## La3Mg4Sn4 intermetallic (Immm, no. 71), (121) surface
DFT-r2SCAN results
remark: on (121), N next to La, H to La and Sn
DFT-r2SCAN reaction barrier for NH3 dissociation from the adsorbed molecular precursor: 1.10 eV
energy barrier for dissociating gaseous NH3 on the surface (r²SCAN): 0.12 eV
E_FS(NH3 dissociation, adjacent fragments, r²SCAN): -0.99 eV
r2SCAN transition-state energy for NH3 dissociation: 0.115 eV